First-principles data

## tungsten-doped c-SrTiO3 (Pm-3m) (W on 12.5% of Ti sites, 2.1×10²¹ W atoms per cm³), periodic dopants in the neutral charge state, lattice vectors of the r2SCAN-relaxed undoped host, spin-orbit effects omitted
HSE06 on r2SCAN geometries results
remark: this method missed its lab check
rigid-band conductivity effective mass of the pure host at the same free-electron density: 0.793 mₑ
bare plasma frequency ωp of the pristine host under rigid-band n-type doping to the same carrier density: 2.70 eV

## the aqueous cleavage of the Si-N bond of Si(SiH3)3-NHSiH3 (a cluster model of silicon-rich nitride) by HF, 3 further explicit waters, etchant at 1 mol/L, associative path
ωB97M-V/SMD//B3LYP-D4 results
remark: this method missed its lab check; ωB97M-V's Si-N barriers are far below those from measured etch rates
ΔG‡ at 25 °C (maximum rise in G from the reactants or any prior minimum): 56.9 kJ/mol
per-bond log10 TST rate (rate in s⁻¹) for 1 M etchant at T = 25 °C: 2.8
log_10 of the per-bond second-order Eyring rate constant (M⁻¹ s⁻¹) at 25 °C in the dilute limit: 2.8

## reaction SiH3Cl* → SiH2Cl* + H* on Si-terminated IrSi(011) (axes b < a < c) precovered with 8.9 Cl per nm², periodic surface cell of 1.57 square nanometres
optB88-vdW//rev-vdW-DF2 results
remark: the same calculation in rev-vdW-DF2 missed its lab check on clean surfaces' barriers; the saddle has no imaginary mode on a rigid slab; DFT didn't follow the whole path
forward activation barrier from the adsorbed reactant: 0.54 eV
ΔΔE_TS (covered − clean, each vs. gas phase): 0.58 eV

## 7 at.% F-doped silica glass (SiOF) modeled as Si36F8O68, reaction Si-O + HBr → Si-Br + H-O of one molecule with one Si-O bond, at one 1.59 Å bond picked as typical, with the attacked Si bonded to 1 F and 3 O, and the leaving O to 2 Si at an angle of 153° to the bond
rev-vdW-DF2 on r2SCAN+rVV10 geometries results
remark: not checked against measurements; the glass is a bond-switching model
ΔE(free molecule + empty glass → pre-reaction complex): -0.18 eV

## NH2-terminated α-cristobalite SiO2(101) (4.9 NH2/nm²), band of the antisymmetric N-H stretch of weakly hydrogen-bonded NH2 bonded to Hf and Si (one mode per cell) at the reacting site after the step N-H* + HfCl4 → N-HfCl3* + HCl, slab model with a cell area of 1.6 nm²
HSE06-D3(BJ) results
remark: not checked against measurements; one of several forms of this termination; the product may have lower forms
IR intensity per cell with the field normal to the surface: 11 km/mol

## pristine monoclinic HfO2(001), Cl atom (bonded to Ti, and to 2 Hf of the surface) of intact adsorbed TiCl4, adsorbed at an areal density of 0.95/nm²
PBEsol ΔSCF on r2SCAN+rVV10 geometries results
remark: its lab check passed, but had no case like this; the surface is metastable, as it has a lower form; at best metastable, as a reacted form is lower
BE(Cl 2p3/2) relative to E_vac of the surface prior to adsorption (single-line experimental calibration): 204.91 eV

## adsorbate-free wurtzite-type ZnO(10-10), N atom (in C4H10N; bonded to 2 C, and to 2 Zn of the surface) of the adsorbed product of the step SiH2(NEt2)2 → SiH2(NEt2)* + NEt2*, adsorbed at an areal density of 0.75/nm²
PBEsol ΔSCF on r2SCAN+rVV10 geometries results
remark: its lab check passed, but had no case like this; the product may have lower forms
BE(N 1s) relative to E_vac of the surface prior to adsorption (single-line experimental calibration): 403.35 eV

## gaseous FeCl(CO), name: carbonylchloroiron
binary-encounter-Bethe (BEB) theory on Hartree-Fock orbitals with an ωB97M-V threshold results
remark: not checked against measurements
ionization rate constant Kiz for Maxwellian electrons at Te = 3 eV: 1.7e-15 m³/s

## hexagonal La2O3, cobalt at the lanthanum position, charge 0, spin 2, about Cs symmetry, nucleus: La with 7 O at 2.36 to 2.73 Å, 3.9 Å from the atom with the most spin, mean of 2 alike
hybrid DFT (HSE06) results
remark: hardly checked against measurements for such a metal; the isotropic part lacks core polarization
smallest-magnitude principal value of the ¹³⁹La hyperfine tensor: 2.63 MHz
¹³⁹La A-tensor principal component (intermediate in magnitude): 2.81 MHz
eigenvalue of the ¹³⁹La hyperfine interaction tensor with the largest absolute value: 5.11 MHz

## amorphous In-Ga oxide (In:Ga = 2:1), In atom (bonded to 6 O; 4.00 Å from the defect) at interstitial H (charge +1; as a hydroxyl; nearest metals In at 2.6 Å, In at 2.6 Å, In at 2.8 Å, Ga at 2.8 Å and Ga at 3.0 Å)
LAK on r2SCAN geometries results
remark: such values missed their lab check, which had only other elements; a learned potential made the glass
indium-115 quadrupolar coupling C_Q: 155 MHz

## rearranged form of amorphous Al2O3 with F, then modified (O replaced by 2 F: 1.8 per nm²), recoil ejection of AlF from the surface, E_recoil = 13.15 eV applied to AlF as a whole, directed along the outward surface normal, 1 Al-O and 3 Al-F surface bonds, Al 1.46 Å below the topmost atom, 1.11 nm² cell, 0 K, single trajectory
r2SCAN molecular dynamics results
remark: a learned potential made the glass
net potential-energy increase ΔEp after 100.76 fs: 9.76 eV
net potential-energy increase ΔEp after 121.87 fs: 9.74 eV

## bare (111)-oriented iridium surface, C atom (bonded to H, 2 C and Ir; one of 5 alike) of intact adsorbed (1,3-cyclohexadiene)(methylcyclopentadienyl)iridium, adsorbed at an areal density of 0.98/nm²
r2SCAN ΔSCF on r2SCAN+rVV10 geometries results
remark: its lab check passed, but had no case like this; partly dissociated, with a bond stretched by over 18%
C 1s binding energy (referenced to the Fermi level, calibrated to one measured line): 283.90 eV

## hydroxylated TiO2 (anatase) (001), 4.7 terminal OH/nm^2, reaction OH* + tBuOH → OtBu* + H2O (surface group's replacement), 1.28 nm² simulation cell
r2SCAN+rVV10 results
ΔE_ZPE of the intrinsic activation barrier (adsorbed state → TS): -0.11 eV
zero-point correction to ETS, with the separated reactants as the zero of energy: -0.09 eV
zero-point correction to E_ads before reaction: 0.02 eV
difference in zero-point energy between the separated products and the separated reactants (products minus reactants): -0.10 eV

## reaction cyclo[C(CCH2)CCHCHCH]* → cyclo[CCCHCHCH]* + CH2C* on Co/Si-terminated CoSi2(110)
harmonic transition-state theory on r2SCAN+rVV10//rev-vdW-DF2 results
remark: the same calculation in rev-vdW-DF2 missed its lab check on barriers; the barrier may be too low, as DFT didn't follow the whole path
log10 k_fwd (s⁻¹) at 200 °C: -6.2
log10 k_fwd (s⁻¹) at 300 °C: -2.8
log10 k_fwd (s⁻¹) at 400 °C: -0.3

## WS2 5-layer with stacking sequence AbA/BcB/CaC/BcB/CaC, stacking notation starts at the bottom, capitals mark anions
optB86b-vdW results
remark: not checked against measurements; this method probably binds layers somewhat too strongly
Eb per interface: 25.10 meV/Å^2

## tetragonal TiTaN2 (titanium tantalum nitride) (space group I41/amd), gold at the tantalum position, ordered alloy
DFT (r2SCAN) results
remark: not checked against measurements
defect formation energy of dissolved Au, chemical potentials fixed by bulk Au and bulk Ta: 5.56 eV